Simulation summary

GeSn3S7Se (P3m1), on the lattice of HfSn3S7Se | r2SCAN+rVV10 | lowest optical phonon at the zone centre (negative if imaginary): 16.66 cm⁻¹
Sn3TeSe5 (R3), on the lattice of Pt3TeSe5 | r2SCAN+D3(BJ) | lowest optical phonon at the zone centre (negative if imaginary): 69.94 cm⁻¹
InPt5 (P-62m, No. 189), +1.6% equibiaxial strain in (0001) | HSE06 | lowest optical phonon at the zone centre (negative if imaginary): 63.78 cm⁻¹
PbAgSeF (P4/nmm, No. 129), biaxially strained by -1.5% in the (001) plane, cell otherwise fixed | PBEsol | lowest optical phonon at the zone centre (negative if imaginary): 44.26 cm⁻¹ | mean electronic relative permittivity: 10.50 | long-wavelength refractive index (mean over directions): 3.240
Sr2SeTe (R-3m, No. 166) | r2SCAN | lowest optical phonon at the zone centre (negative if imaginary): 96.09 cm⁻¹ | mean lattice thermal conductivity at 300 K: 6.987 W/(m K) | lattice thermal conductivity across the c axis at 300 K: 6.673 W/(m K) | lattice thermal conductivity along the c axis at 300 K: 7.615 W/(m K) | mean lattice thermal conductivity at 300 K with a single isotope of each element: 7.261 W/(m K)
B5N3PAs (Imm2, No. 44), +1.5% [001]/[100] shear strain | r2SCAN | lowest optical phonon at the zone centre (negative if imaginary): 182.6 cm⁻¹
MoNAs (C2/m, No. 12) | PET-MAD-S 1.6 (machine-learned potential) | lowest optical phonon at the zone centre (negative if imaginary): 101.0 cm⁻¹
Sr2FeAuP2 (P-6m2) | PBEsol (remark: not the ground state) | lowest optical phonon at the zone centre (negative if imaginary): 70.47 cm⁻¹
Be4Si3CN8 (C2, No. 5), -3.6% [001] uniaxial strain, lateral dimensions fixed | r2SCAN | lowest optical phonon at the zone centre (negative if imaginary): 194.3 cm⁻¹ | mean electronic relative permittivity: 4.272 | long-wavelength refractive index (mean over directions): 2.067
RhCaGeSi2 (I4mm, No. 107) | PET-OMat-S (machine-learned potential) | lowest optical phonon at the zone centre (negative if imaginary): 112.2 cm⁻¹
CuGeNO (Pmmn, No. 59) | PBEsol | lowest optical phonon at the zone centre (negative if imaginary): 35.41 cm⁻¹
Ruddlesden-Popper Ba2SnO4 (I4/mmm), +3% shear strain between [001] and [100] | rigid-ion Morse (force field) | lowest optical phonon at the zone centre (negative if imaginary): 86.51 cm⁻¹